Simulation summary

Compound	Space group	Case	Method	Remark	Result
monoclinic strontium tin oxide	P2₁/m	H incorporated on the O sublattice (site 2 of 3), 1 in 18	DD-r2SCANH	-	theoretical HOMO-LUMO energy gap ΔE_HL 2.759 eV; net μ_spin per cell 1 μ_B; highest spin magnetic moment among all atomic sites 0.213 μ_B
hexagonal Ba₃Ca₃As₂P₄	P6̄2m	neutral O interstitial, 36-atom cell	SOGGA	-	theoretical HOMO-LUMO energy gap ΔE_HL 0.000 eV
monoclinic In₅NP₄	Cm	neutral In vacancy (site 2 of 5), 30-atom cell	r2SCAN meta-GGA	doubtful: the moment doesn't fit the electron count, so bands are partly filled on this k-mesh	theoretical HOMO-LUMO energy gap ΔE_HL 0.000 eV
beta′-molybdic oxide	P2₁/c	P incorporated on the Mo sublattice (4-fold site), 1 in 8	HSE06 hybrid DFT	-	theoretical HOMO-LUMO energy gap ΔE_HL 1.726 eV; net μ_spin per cell 1 μ_B; highest spin magnetic moment among all atomic sites 0.581 μ_B
orthorhombic In₄NP₃	Pmm2	S incorporated on the N sublattice, 1 in 4	r2SCAN meta-GGA	-	theoretical HOMO-LUMO energy gap ΔE_HL 0.000 eV
tetragonal silver thallium aluminum sulfide (Ag₂TlAlS₄)	I4̄	In incorporated on the Al sublattice, 1 in 4	HSE06 hybrid DFT	-	theoretical HOMO-LUMO energy gap ΔE_HL 1.401 eV
KNbO3	Amm2	N substituting for O (5-fold site), 1 in 24	HSE06 hybrid DFT	-	theoretical HOMO-LUMO energy gap ΔE_HL 1.871 eV; net μ_spin per cell 1 μ_B; highest spin magnetic moment among all atomic sites 0.693 μ_B
tolovkite (IrSbS)	P213	F substituting for S, 1 in 8	HSE06 hybrid DFT	-	theoretical HOMO-LUMO energy gap ΔE_HL 0.000 eV
rhombohedral cadmium rhodium fluoride (CdRhF₆)	R3̄	-	B3PW91	-	theoretical HOMO-LUMO energy gap ΔE_HL 2.304 eV; highest spin magnetic moment among all atomic sites 0.776 μ_B
monoclinic barium platinum phosphide (BaPt₂P₃)	P2₁/c	Ir incorporated on the Pt sublattice (site 1 of 3), 1 in 8	HSE06 hybrid DFT	-	theoretical HOMO-LUMO energy gap ΔE_HL 0.000 eV
orthorhombic Zn₃Ga₂Si₃N₈	Cmm2	Sb incorporated on the Zn sublattice (4-fold site), 1 in 6	HSE06 hybrid DFT	doubtful: the moment doesn't fit the electron count, so bands are partly filled on this k-mesh	theoretical HOMO-LUMO energy gap ΔE_HL 0.000 eV; net μ_spin per cell 0.750 μ_B; highest spin magnetic moment among all atomic sites 0.346 μ_B
monoclinic Ge₃Sb₂Se₂Te₄	Cm	-	r2SCAN meta-GGA	-	theoretical HOMO-LUMO energy gap ΔE_HL 0.134 eV
rock-salt cadmium(II) selenide	-	Sb incorporated on the Se sublattice, 1 in 27	DFT-LDA	-	theoretical HOMO-LUMO energy gap ΔE_HL 0.000 eV
tetragonal titanium nickel arsenide (Ti₃Ni₄As₄)	I4̄2m	neutral Ni antisite on the Ti site (site 2 of 2), 33-atom cell	HSE06 hybrid DFT	doubtful: the step to a band edge, which was taken from another method's bands, may not hold here	theoretical HOMO-LUMO energy gap ΔE_HL 0.000 eV
monoclinic Nb₄AsP₃	Pc	neutral As antisite on the P site (site 1 of 3), 32-atom cell	HSE06 hybrid DFT	doubtful	theoretical HOMO-LUMO energy gap ΔE_HL 0.251 eV
kesterite copper zinc tin selenide	I4̄	I incorporated on the Se sublattice, 1 in 20	r2SCAN+D3(BJ)	-	theoretical HOMO-LUMO energy gap ΔE_HL 0.000 eV
In5Ga3Te4Se4	P3m1	As substituting for Se (site 2 of 4), 1 in 12	rVV10	-	theoretical HOMO-LUMO energy gap ΔE_HL 0.000 eV
trigonal Ga₃AlNP₃	P3m1	neutral interstitial Ga, 32-atom cell	PBEsol0	-	theoretical HOMO-LUMO energy gap ΔE_HL 0.000 eV
monoclinic silver metaborate	C2/m	Zn incorporated on the B sublattice, 1 in 8	HSE06 hybrid DFT	doubtful: a missing or small moment may come from starting with too little spin, or none	theoretical HOMO-LUMO energy gap ΔE_HL 0.000 eV
cubic calcium palladium sulfide (CaPd₃S₄)	Pm3̄n	neutral Ca vacancy, 32-atom cell	HSE06 hybrid DFT	-	theoretical HOMO-LUMO energy gap ΔE_HL 0.000 eV
monoclinic GeCu₂O₄	C2/c	Zn incorporated on the Ge sublattice, 1 in 4	DFT-LDA	-	theoretical HOMO-LUMO energy gap ΔE_HL 0.000 eV
Li2O	Fm-3m	Re substituting for Li, 1 in 32	HSE06 hybrid DFT	-	theoretical HOMO-LUMO energy gap ΔE_HL 1.991 eV; net μ_spin per cell 4 μ_B; highest spin magnetic moment among all atomic sites 1.897 μ_B
monoclinic Hg₂Zn₃SeTe₄	Cm	I incorporated on the Te sublattice (site 3 of 4), 1 in 12	GGA-PBEsol	-	theoretical HOMO-LUMO energy gap ΔE_HL 0.000 eV
Sn2GeS2Se4	C2/m	Bi substituting for Sn, 1 in 6	r2SCAN+D3(BJ)	-	theoretical HOMO-LUMO energy gap ΔE_HL 0.000 eV
monoclinic indium orthoniobate	P2/c	Mn incorporated on the In sublattice, 1 in 4	HSE06 hybrid DFT	-	theoretical HOMO-LUMO energy gap ΔE_HL 2.342 eV; net μ_spin per cell 4 μ_B; highest spin magnetic moment among all atomic sites 3.544 μ_B
Ta3Nb3AsP5	P1	Ti substituting for Ta (next to 4 As and 2 P), 1 in 12	BEEF-vdW	-	theoretical HOMO-LUMO energy gap ΔE_HL 0.000 eV
trigonal bismuth telluride (Bi₂Te)	P3̄m1	Mn incorporated on the Bi sublattice (site 2 of 3), 1 in 24	HSE06+D3(BJ)	doubtful: the moment doesn't fit the electron count, so bands are partly filled on this k-mesh	theoretical HOMO-LUMO energy gap ΔE_HL 0.000 eV; net μ_spin per cell 5.5 μ_B; highest spin magnetic moment among all atomic sites 4.498 μ_B
monoclinic Sn₂Ge₃Si₇	Pm	neutral Si vacancy (site 4 of 7), 24-atom cell	DFT-LDA	-	theoretical HOMO-LUMO energy gap ΔE_HL 0.000 eV
K2Li4AsSb	Pmm2	Sr substituting for K (site 2 of 2), 1 in 8	HSE06 hybrid DFT	-	theoretical HOMO-LUMO energy gap ΔE_HL 0.000 eV
WAlO4	C2/m	Ag substituting for W, 1 in 8	GGA-PBEsol	-	theoretical HOMO-LUMO energy gap ΔE_HL 0.216 eV
GeSb2Se2Te2	Cm	As substituting for Te (next to 3 Sb), 1 in 12	rMS-RPBEl	-	theoretical HOMO-LUMO energy gap ΔE_HL 0.000 eV
rhombohedral barium hexafluoroplumbate(IV)	R3̄m	neutral H interstitial, 24-atom cell	HISS	-	theoretical HOMO-LUMO energy gap ΔE_HL 1.951 eV; net μ_spin per cell 1 μ_B; highest spin magnetic moment among all atomic sites 0.240 μ_B